Calculated properties

A surface W atom (bonded to H and 10 W; level with the adsorbate-free surface's top heavy atom; one of 2 alike) beside the adsorbed product of the step NH3 → NH2* + H* (NH3 dissociates at a bond to H) on clean W(110) (areal coverage of 0.88 per square nanometer) was studied in r2SCAN+rVV10 (remark: the product may have lower forms), where its W–H bond length equals 1.90 Å, its min. W-W bond distance equals 2.66 Å and its W-W bond length (max) equals 3.25 Å.